Computed values

With optB88-vdW//r2SCAN+rVV10, we obtain for the reaction O-H* + Hf(NO3)4 → O-Hf(NO3)3* + HNO3 at a full inhibitor layer of (dimethylamino)trimethylsilane (bound by SiMe3(NMe2) + H* → SiC3H9* + C2H7N; 2.5 per nm²), less one molecule per cell, on amorphous HfO₂ with 6.7 OH per 100 Å² of surface (lateral cell area: 1.19 nm²) (remark: not checked against measurements; one patch of a glass that a learned potential made) an overall reaction energy, separated reactants to separated products of -1.40 eV.
Calculations on the reaction [C6H5O3P]H* + MoCl5 → [C6H5O3P]MoCl4* + HCl at a full inhibitor layer of phenylphosphonic acid (bound by PhPO3H2 → PC6H6O3* + ½ H2; 2.0 per nm²) on bare W(110) (1.48 nm² cell) with rev-vdW-DF2//r2SCAN+rVV10 (remark: not checked against measurements) yield an apparent barrier (transition state vs. separated reactants) of -1.60 eV, an energy change of reaction from isolated reactants to adsorbed products of -1.72 eV and an overall reaction energy, separated reactants to separated products of -1.38 eV.
With optB88-vdW//r2SCAN+rVV10, we obtain for the reaction O-H* + MoO2Cl2 → O-MoO2Cl* + HCl on Si₀.₅Ge₀.₅(100) whose mixed Si-Ge dimers bear OH on Si and H on Ge, on alternating sides of the row (lateral cell area: 1.22 nm²) (remark: not checked against measurements; one random arrangement of the alloy) an energy change of reaction from isolated reactants to adsorbed products of -0.60 eV, an overall reaction energy, separated reactants to separated products of -0.47 eV and a by-product desorption energy of 0.13 eV.
Calculations on tetrakis(dimethylamido)hafnium adsorbed on Ru(0001), with a full layer of H in fcc hollows (1.01 nm² cell) with transition-state theory on rev-vdW-DF2//r2SCAN+rVV10 (remark: not checked against measurements; another reaction may be faster) yield an Arrhenius activation energy for molecular desorption (250 °C) of 0.82 eV, a decadic logarithm of the molecular desorption rate constant in s⁻¹ at 150 °C of 10.4 and a decadic logarithm of the molecular desorption rate constant in s⁻¹ at 250 °C of 12.3.
With rev-vdW-DF2//r2SCAN+rVV10, we obtain for bis(ethylcyclopentadienyl)ruthenium adsorbed on a full inhibitor layer of CF3C2H4SH (bound by CF3C2H4SH → C3H4SF3* + ½ H2; 5.6 per nm²) on clean TiN(100) (lateral cell area: 1.78 nm²) (remark: not checked against measurements) an adsorption energy of the intact molecule, negative when bound of -0.63 eV.
With transition-state theory on r2SCAN+rVV10, we obtain for the reaction [C4H9S]* + HfCl4 → Cl* + [C4H9S]HfCl3 at a full inhibitor layer of butanethiol (bound by BuSH → C4H9S* + ½ H2; 5.9 per nm²) on bare Cu(100) (1.01 nm² cell, gas at 10 Pa) (remark: not checked against measurements; a higher saddle may lie on the way; from a constrained structure, not a true saddle; the true top may be higher; with estimated vibrations) a log10 of the net rate per site in s⁻¹ at 150 °C, for this reaction in the absence of competing ones of -21.2, a log10 of the net rate per site in s⁻¹ at 250 °C, for this reaction in the absence of competing ones of -17.1 and a log10 of the net rate per site in s⁻¹ at 350 °C, for this reaction in the absence of competing ones of -14.3.
Calculations on the reaction O-H* + MoO2Cl2 → O-MoO2Cl* + HCl on hydroxylated rutile SnO2(110), with 4.7 terminal OH and 4.7 bridging OH per nm² (1.29 nm² cell, gas at 10 Pa) with transition-state theory on r2SCAN+rVV10 (remark: this method missed its lab check on sticking probabilities; sensitive to the slab's thickness) yield an Arrhenius activation energy Ea with the adsorbed state as initial state, T = 250 °C of 0.60 eV, a log10(ν / s⁻¹) of the reaction out of the adsorbed state at 250 °C of 13.3, a log10(k/s⁻¹) from the adsorbed state at 250 °C of 7.6, a decadic logarithm of the reverse reaction rate constant, k in s⁻¹, at 250 °C of 10.1 and a log10 of the reactive sticking probability at 250 °C of -1.1.
With transition-state theory on rev-vdW-DF2//r2SCAN+rVV10, we obtain for the reaction Mo(PhEt)* + H2 → MoH(PhEt·H)* on amorphous WO3 with 4.1 OH per nm² (a model of tungsten's native oxide), carrying the product of Mo(PhEt)2 → Mo(PhEt)* + PhEt (lateral cell area 1.46 nm², under 10 Pa of gas) (remark: not checked against measurements; a higher saddle may lie on the way; a lower path may exist; one patch of a glass that a learned potential made; the precursor's own reaction is doubtful; the product can fall back, so it assumes a further step that takes 1 s; with estimated vibrations) a log10 of the net rate per site in s⁻¹ at 150 °C, for this reaction in the absence of competing ones of -11.1, a log10 of the net rate per site in s⁻¹ at 250 °C, for this reaction in the absence of competing ones of -10.9, a log10 of the net rate per site in s⁻¹ at 350 °C, for this reaction in the absence of competing ones of -10.8 and a log10 of the net rate per site in s⁻¹ at 450 °C, for this reaction in the absence of competing ones of -10.7.